First-principles data

Calculations on Si(CH3)3(OH)(a) → Si(CH3)2(OH)(a) + CH3(a) on the tungsten (110) surface with rev-vdW-DF2 (remark: this method missed its lab check) yield an activation energy (E_a) relative to the adsorbed reactant state of 0.82 eV and a transition-state energy referenced to the vapour-phase reactant of -0.24 eV. With BEEF-vdW on rev-vdW-DF2 geometries, we obtain for an ordered monolayer of the thiol C6H6S (R-SH → RS* + H*, R = phenyl, H* on a surface anion) on clean wurtzite ZnO(10-10) (2-molecule cell, 2.39 molecules/nm²) (remark: this kind of calculation missed its lab check; such changes were mostly too negative) a ΔΦ (vacuum level shift, no band bending) of -0.35 eV. Calculations on platinum diffusing by the vacancy mechanism in cubic nickel disilicide in Fm-3m (on the Si sublattice, in a pair with one Si vacancy) with PBEsol on r2SCAN geometries (remark: the same calculation in r2SCAN missed its lab check; a lower, disordered structure isn't counted; may not be converged with the cell's size; an upper bound) yield an activation energy for diffusion with a frozen-in vacancy concentration of 2.11 eV. With r2SCAN+rVV10, we obtain for antipolar orthorhombic (Pbca) ZrO2 with Ga on 12.5% of the cation sites and compensating vacancies on 3.12% of the O sites (clamped to the polar phase's (001) plane at -2% biaxial strain, in its own lowest orientation, one quasi-random Zr28Ga4O62 cell) (remark: not checked against measurements) an energy difference ΔE w.r.t. the monoclinic (m) film of 25.6 meV per formula unit.